Calculated properties

orthorhombic WO2 (space group Pnma)
functional: rev-vdW-DF2
energy difference E(P21/c) − E(this phase): 0.003 eV/atom